First-principles data

We ran PBE on PbSO4 (space group C2/m) and found that its density is 4.66 g/cm³ and its cohesive energy is 4.49 eV/atom. When PbSO4 (Pnma) is measured, the cohesive energy is 2390.4 kJ/mol (298 K). When PbSO4 (orthorhombic, Pnma) is measured, the density is 6.29 g/cm³ (298 K).
When matlockite-type SrBrF is calculated with r2SCAN+rVV10, the density is 4.81 g/cm³, the energy above competing phases is -76 meV/atom and the cohesive energy is 4.87 eV/atom.